DFT results

* NdOs4P12 [Im-3]: r²SCAN (remark: 4f levels left out) calculated band gap 0.00 eV